DFT results

* Al<sub>2</sub>NP (P-6m2, #187): HSE06 hybrid DFT theoretical E<sub>gap</sub> 1.2 eV
* Co<sub>4</sub>Pd<sub>3</sub>Ni (Amm2, #38): WC density of states within about 0.2 eV of the Fermi energy 1.014 states/eV per atom, spin polarization around the Fermi energy -71.96 %, maximum local spin moment 1.824 Bohr magnetons
* YTaAg<sub>2</sub>Cu<sub>8</sub> (R3m, #160): GGA-PBE average volume per atom 15 Å³ per atom
* RuNiSi4 (R-3m): SCAN density of states within about 0.2 eV of the Fermi energy 0.339 states/eV per atom
* hcp Sc (P63/mmc), +1.5% biaxial strain in the (10-10) plane: r2SCAN meta-GGA theoretical E<sub>gap</sub> 0.0 eV; vs expt.: unstrained Sc (P63/mmc): band gap = 0 eV (a metal, no gap)
* B<sub>2</sub>NAs (P-4m2, #115), (110) biaxial strain, ε = -1%: HSE06 hybrid DFT theoretical lowest direct bandgap 0.820 eV
* SnSi<sub>3</sub>O<sub>8</sub> (Immm, #71): GGA-PBEsol static relative permittivity 26
* PtAgIr<sub>3</sub> (R3m, #160): GGA-PBE density of states within about 0.2 eV of the Fermi energy 1.213 states/eV per atom